| Formula | System | Functional | Remark | Quadrupole coupling C_Q of ⁷¹Ga [MHz] |
|---|---|---|---|---|
| InGaZnO4 (amorphous, quench rate = 270 K/ps) | Ga atom (bonded to 5 O; 3.36 Å from the defect) at an O vacancy (charge +2; the missing O was bonded to 2 Ga and 1 Zn; nearest metals Ga at 2.1 Å, Ga at 2.7 Å, Zn at 2.7 Å, Ga at 3.4 Å and Zn at 3.9 Å) | LAK on r2SCAN geometries | such values missed their lab check; a learned potential made the glass | 10.3 |